- Mg3CuAl3Ge2 (P-62m): WC (remark: doubtful: it includes the strain energy of another functional's geometry) heat of formation -0.20 eV atom⁻¹
- ScAuS<sub>2</sub> (#156): SOGGA (remark: doubtful: it includes the strain energy of another functional's geometry) heat of formation -1.03 eV atom⁻¹